DFT results

formula & symmetry & case & method & remark & net spin on the atom (in its Voronoi cell) [electrons] \\
\hline
ferroelectric orthorhombic HfO2 & - & Al(Hf)–Al(Hf) center, charge -1, spin 1/2, about C1 symmetry, nucleus: Hf with 7 O at 2.05 to 2.31 Å, 3.56 Å from the atom with the most spin & r²SCAN on HSE06 geometries & this charge is never the stable one; the electron may be partly the host's own & 0.001 \\
4H-SiC & P63mc, #186 & In(Si), 4H polytype, charge 0, spin 1/2, on the hexagonal site of Si, about C1 symmetry, nucleus: C with 4 Si at 1.88 to 1.89 Å, 6.39 Å from the atom with the most spin & r²SCAN on HSE06 geometries & - & 0.074 \\